First-principles data

NbPd14Au in P4/mmm, neutral Pd vacancy (site 2 of 5), 32-atom cell | r2SCAN meta-GGA | mean outward shift of the defect site's first shell of neighbours -0.017 Å | largest shift of a host atom 0.036 Å
ordered Hf₀.₅Ti₁.₅C in P6₃/mmc, neutral antisite titanium on the hafnium sublattice (Ti(Hf)), 48-atom supercell | r2SCAN meta-GGA | mean outward shift of the defect site's first shell of neighbours -0.014 Å | largest shift of a host atom 0.032 Å
Ga7P2As2Sb3 in Cm, neutral Ga-on-As antisite (site 1 of 2), 42-atom cell | r2SCAN meta-GGA | mean outward shift of the defect site's first shell of neighbours -0.053 Å | largest shift of a host atom 0.105 Å
Zr₃Ti₄NiSi₈ (zirconium titanium nickel silicide) in Pm, neutral zirconium-site vacancy (V(Zr)) (site 2 of 3), 32-atom supercell | r2SCAN meta-GGA | mean outward shift of the defect site's first shell of neighbours -0.033 Å | largest shift of a host atom 0.112 Å
TiCo₆Si₅ (titanium cobalt silicide) in P2/m, neutral silicon-site vacancy (V(Si)) (12-fold site), 48-atom supercell | DFT (PBEsol) | mean outward shift of the defect site's first shell of neighbours -0.043 Å | largest shift of a host atom 0.413 Å
TaNb3N4 in Amm2, neutral Ta-on-Nb antisite (site 2 of 3), 24-atom cell | r2SCAN meta-GGA | mean outward shift of the defect site's first shell of neighbours -0.015 Å | largest shift of a host atom 0.016 Å
Ru₃IrCu₂Al₆ intermetallic in P4mm, neutral antisite copper on the iridium sublattice (Cu(Ir)), 48-atom supercell | r2SCAN meta-GGA | mean outward shift of the defect site's first shell of neighbours 0.000 Å | largest shift of a host atom 0.040 Å
PdSn6Bi2 in P31m, neutral Sn vacancy (2-fold site), 27-atom cell | DFT (PBEsol) | mean outward shift of the defect site's first shell of neighbours 0.176 Å | largest shift of a host atom 0.316 Å
magnesium sulfate in Pmn2₁, neutral oxygen-site vacancy (V(O)) (site 1 of 3), 24-atom supercell | HSE06 hybrid DFT | mean outward shift of the defect site's first shell of neighbours -0.144 Å | largest shift of a host atom 0.264 Å
Y₄O (yttrium oxide) in Pm3̄m, neutral oxygen-site vacancy (V(O)), 35-atom supercell | r2SCAN meta-GGA | mean outward shift of the defect site's first shell of neighbours 0.212 Å | largest shift of a host atom 0.215 Å
HfIrGe (hafnium iridium germanide) in P6₃mc, neutral hafnium-site vacancy (V(Hf)), 36-atom supercell | r2SCAN meta-GGA | mean outward shift of the defect site's first shell of neighbours -0.050 Å | largest shift of a host atom 0.161 Å
ScZrPSe in R3m, neutral P-on-Se antisite, 52-atom cell | r2SCAN meta-GGA | mean outward shift of the defect site's first shell of neighbours -0.084 Å | largest shift of a host atom 0.107 Å